ωB97M-V/SMD//B3LYP-D4 gives the first intermediate species in the splitting of the Ga–P linkage of GaCl2(H2O)–PH2 (a molecular cluster model of GaP) by HBr attack in water (3 further explicit waters, etchant at 1 mol/L, its parts already together, a path on which the metal first binds the new group; at this point: with the bond whole and no new group other than water on the metal) a Ga-P Wiberg bond order (bond to the leaving group) of 0.59.

ωB97M-V/SMD//B3LYP-D4 gives the second transition state in the aqueous cleavage of the Ga-P bond of Ga(OH)2(H2O)-PH2 (a cluster model of GaP) by H3PO4 (6 further explicit waters, etchant at 1 mol/L, a path on which the metal first binds the new group; at this point: H transfer) a Ga-P Wiberg bond order (bond to the leaving group) of 0.77, an intrinsic atomic orbital charge on the central Ga of 1.12 e and an intrinsic atomic orbital charge on the leaving P of 0.03 e.